Calculated properties

Task: estimate the r²SCAN result for Cu1 Ga3 La2 (space group No. 25).
Answer: mean interband ε2 from 800 to 2500 nm 34

Task: estimate the r²SCAN result for Mn1 Pd3 Sn4 Sr2 (space group No. 115).
Answer: formation energy -0.65 eV per atom

Task: estimate the r²SCAN result for B1 Ru2 Si2 Y2 (space group No. 12).
Answer: resistivity times mean free path along worst axis 43.8 ×10⁻¹⁶ Ω m²

Q: What does r²SCAN give for Mn4Co8Ga3Ge (space group R-3m)?
A: The states at the Fermi level is 0.53 per eV per atom.